Calculated properties

chromium titanium hafnium nitride CrTi2HfN4 [Cmmm], +1% uniaxial strain along [010] by r2SCAN+rVV10 → net magnetic moment μ 0.22 μB per atom
Ti-Co-Pd compound Ti4CoPd [P4/mmm] by r2SCAN meta-GGA → average DOS within approximately ±0.2 eV of the Fermi level 0.663 states/eV per atom, degree of spin polarisation around E_F 6.55 %, G_VRH 65.50 GPa, VRH Young's modulus 171.0 GPa, single-crystal elastic constant C11 240.9 GPa, single-crystal elastic constant C12 77.90 GPa
In5P4As [R-3m] by r2SCAN meta-GGA → formation enthalpy -0.11 eV per atom
Na9PTe3 [Pm-3m] by PET-OMat-S (machine-learned potential) → lowest zone-center optical phonon frequency (negative if imaginary) 39.71 cm⁻¹
UBi [Pm-3m] by HSE06 hybrid DFT → calculated band-gap energy 0.00 eV
As4BeHgSi2 [I-4] by MACE-MPA-0 (machine-learned potential) → lowest zone-center optical phonon frequency (negative if imaginary) 50.19 cm⁻¹
iron antimonide Fe2Sb3 [R-3c], -0.75% biaxial strain in the (0001) plane by rVV10 (remark: doubtful) → energy relative to the unstrained structure 0.882 meV per atom, direction-averaged in-plane stress σ_ip (positive for tension) -0.958 GPa
GeNb4Pd4Si3 [Pm], -1.2% uniaxial strain along [010] by DFT (PBEsol) → volume 15.0 Å^3/atom
Pt2S5SeTi [Cm], +0.75% uniaxial strain along [100] by rev-vdW-DF2 → calculated smallest valence-to-conduction band gap at the same k-point 0.611 eV
silver cobalt tin sulfide Ag2CoSnS4 [I-4], +1% biaxial strain in the (001) plane by PBEsol+DMFT → calculated band-gap energy 1.01 eV
W-Al compound W5Al [C2/m] by r2SCAN meta-GGA → bulk elastic modulus 269 GPa
Hf2SSeTe2 [Pmm2], at 1 GPa by DFT (PBEsol) → volume 26.8 Å^3/atom
CsLiTeBr4Cl2 [C2], at 2 GPa by r2SCAN meta-GGA → m_e* 1.14 m₀
Cu-Pt compound Cu5Pt7 [P3m1] by DFT-LDA (remark: doubtful: it includes the strain energy of another functional's geometry) → formation enthalpy -0.02 eV per atom
silver cadmium aluminum selenide AgCd2AlSe4 [Cm] by r2SCAN meta-GGA → volume 26.8 Å^3/atom
D019 Fe3Ga [P63/mmc], +3% biaxial strain in the (0001) plane, other dimensions held by r2SCAN meta-GGA → net magnetic moment μ 1.86 μB per atom
La-Cu compound La3Cu [P4/mmm] by PET-OMat-S (machine-learned potential) → formation enthalpy -0.06 eV per atom
Cs2InBiI6 [R3], +0.75% shear strain between [1-100] and [0001] by r2SCAN meta-GGA (remark: doubtful: the result may have an error that comes from the set-up or the analysis) → m_e* 0.13 m₀
mercury manganese fluoride HgMnF6 [C2/m] by B3PW91 → net magnetic moment μ 0.38 μB per atom
Fe-Mn-Pt-Ni compound Fe3MnPtNi7 [Pmmm] by r2SCAN+rVV10 → formation enthalpy -0.18 eV per atom
La2Mn2O5 [Pbam], +1.5% shear strain between [001] and [010] by vdW-DF2 → net magnetic moment μ 0.80 μB per atom
S4SeTi [P2/m] by TASK → calculated smallest valence-to-conduction band gap at the same k-point 0.872 eV
Ba2Ca2Zn2AsPBi2 [Cm], at 6 GPa by MN12-SX → calculated smallest valence-to-conduction band gap at the same k-point 0.900 eV
osmium chloride OsCl4 [Cmmm], +2% biaxial strain in the (001) plane by PET-OMat-S+D3(BJ) (machine-learned potential) → volume 24.2 Å^3/atom